Calculated properties

| Compound | Space group | Case | Method | Remark | Result |
|---|---|---|---|---|---|
| 4H-SiC | - | carbon-site sulfur adjacent to interstitial carbon, 4H polytype, charge +1, spin 1/2, on the hexagonal site of C, about C1 symmetry, nucleus: C with 1 C at 1.42 Å and 3 Si at 1.81 to 1.87 Å, 1.42 Å from the atom with the most spin | hybrid DFT (HSE06) | - | isotropic ¹³C hyperfine coupling a -6.99 MHz; axial ¹³C hyperfine coupling b (A∥ = a + 2b) 8.52 MHz; net spin on the atom (in its Voronoi cell) 0.088 electrons; net p spin on the atom (in its PAW sphere) 0.034 electrons |
| a shorted capacitor of polar (Pca21) ZrO2 (001) between W(110) electrodes | - | 8 cation planes thick, bcc W strained to fit the film, abrupt single-domain model, polarization counted from cubic fluorite, with 1/2 O removed and 1/2 N added for each outermost cation at its top interface, polarized toward the top interface | TASK on r²SCAN+rVV10 geometries | not checked against measurements | out-of-plane electric field in the film (negative if it opposes the polarization) -1.2 MV/cm |
| adsorbed N2H4 on the hydroxylated (001) surface of monoclinic HfO2, with 7.6 bridging OH groups per nm² | - | intact molecule, surface coverage 0.95 nm^-2 | r²SCAN+rVV10 | - | shortest bond from adsorbate N to surface Hf 2.46 Å; shortest hydrogen bond (N-H···O, from the adsorbate's H to the acceptor) 1.81 Å; largest change in N-N bond length on adsorption 0.011 Å; largest change in N-H bond length on adsorption 0.011 Å |
| hydroxylated α-cristobalite SiO2(101) (single silanols, 4.9 OH/nm²) | - | band of the O-C stretch of CH3 bonded to O (mixed with the Si-O stretch of O bonded to C and Si; 3 modes per cell) at the reacting site after the step O-H* + Si(nPr)(OMe)3 → O-Si(OMe)3* + C3H8, slab model with a cell area of 1.6 nm² | rev-vdW-DF2 | the product may have lower forms | mean length of the stretching bonds 1.443 Å |
| Si(100)-(2×1), with one H on each dimer atom | - | etch step (*Si)2(*SiH)Si• + Br2(g) → (*Si)2(*SiH)SiBr + Br(g) (the dangling bond taking Br from Br2), 1.18 nm² cell | r²SCAN+rVV10 | - | change in the cell's outward dipole (after the step, with any gaseous product gone, from the surface before the step) -0.12 e Å |
| Si27C18O45H54 model of porous organosilicate glass (SiCOH) with two methyls for every three silicon atoms | - | reaction Si-O + CH3OH → Si-OCH3 + H-O of one molecule with one Si-O bond, at the top of the barrier, where Si bonded to 3 O and 1 C is attacked and O bonded to 2 Si (bond angle 128°) leaves, for one 1.64 Å bond chosen for a low TS | r²SCAN+rVV10 | the glass is a bond-switching model | Bader charge of the attacked Si 3.16 e; Bader charge of the leaving O -1.56 e; Bader charge of the molecule's O -1.36 e; Bader charge of the transferred H 0.67 e |
| Al(CH3O)(CH3)* on Al-terminated D0₂₃ (tI16) ZrAl3(110) | - | - | rev-vdW-DF2 | - | net Bader charge on the adsorbate -0.47 e; work function change on adsorption (one adsorbate per 1.47 nm²) -0.27 eV; highest harmonic wavenumber of the adsorbate 3024 cm-1 |
| gas-phase reaction Rh(Me-amd)(CO)2 + H2 → RhH(CO)2 + HMe-amd | - | Me-amd: N,N'-dimethylacetamidinato | transition-state theory on PBE0-D3(BJ) | not checked against measurements; the saddle lies below the separated products; a lower saddle may have been missed; oxidative addition wasn't searched | log10 of the rate per molecule in s⁻¹ under 100 Pa of the co-reactant (300 °C) -2.5; log10 of the rate per molecule in s⁻¹ under 100 Pa of the co-reactant (400 °C) -1.5 |
| an S vacancy near the interface of amorphous HfO2 on monolayer MoS2 | - | 1.5 Å into the monolayer MoS2 from interface 1, at a site bonded to 3 Mo | TASK | one site in one model; shallow levels aren't counted; a nearby site is lower; a lower state of another sort isn't counted; a broken-symmetry spin state | stable charge with the Fermi level at the VBM of monolayer MoS2 1 e; stable charge with the Fermi level at the CBM of monolayer MoS2 -1 e |
| clean Mo(110) surface | - | band of the Mo-C stretch of C bonded to three Mo, O and W (mixed with the skeletal bend at C bonded to O and W; skeletal bend at W bonded to five C and four Mo; the higher in wavenumber of 2 such; one mode per cell) at the reacting site after the step W(CO)6 → W(CO)5* + CO*, slab model with a cell area of 1.1 nm² | DFT (PBEsol) | not checked against measurements; the product may have lower forms | infrared intensity (per cell, field normal to the surface) 0.3 km/mol |
| (Ge, Ce) co-doped monoclinic Hf0.5Zr0.5O2 (P21/c) with 6.25% Ge and 6.25% Ce on the cation sites | - | no applied stress, one SQS realization with cell contents Hf14Zr14Ge2Ce2O64 | DFT (r2SCAN) | not checked against measurements | calculated band gap (counting any defect levels) 2.55 eV |
| wurtzite GaN | P63mc | interstitial Ta, net spin 1 μB at charge +4 and 0 μB at charge +3, in a metastable form at charge +4 | hybrid DFT (HSE06) | the same atoms are lower as another defect; an unsure charge correction; such values missed their lab check | emission width at 0 K (electron capture at charge +4) 0.41 eV |